## Sr2MnO2Cl2 (I4/mmm), +1.6% axial strain in the [001] direction
PBEsol results
remark: without LO-TO splitting
highest-frequency Γ mode without LO–TO splitting: 514 cm-1

## GaCl2I (C2/m), at 1.5 GPa
r2SCAN+D3(BJ) results
remark: without LO-TO splitting
highest-frequency Γ mode without LO–TO splitting: 420 cm-1

## RhCu2 (C2/m)
PBEsol results
remark: without LO-TO splitting
highest-frequency Γ mode without LO–TO splitting: 263 cm-1

## Ta3TiRh2 (P4mm)
PET-OMat-S (machine-learned potential) results
remark: without LO-TO splitting
highest-frequency Γ mode without LO–TO splitting: 252 cm-1

## Ag4Au4Ge (I4/mmm)
MACE-MPA-0 (machine-learned potential) results
remark: without LO-TO splitting
highest-frequency Γ mode without LO–TO splitting: 131 cm-1

## BaNi2SbAs (I4mm)
HSE06 results
remark: without LO-TO splitting
highest-frequency Γ mode without LO–TO splitting: 240 cm-1

## alpha-Al4SiC4, under biaxial strain of +1.5% in the (0001) plane, other dimensions fixed
PBEsol results
remark: without LO-TO splitting
highest-frequency Γ mode without LO–TO splitting: 883 cm-1

## NbRh3Al2 (P4/mmm), on the lattice of NbRh3Ga2
r²SCAN results
remark: without LO-TO splitting
highest-frequency Γ mode without LO–TO splitting: 364 cm-1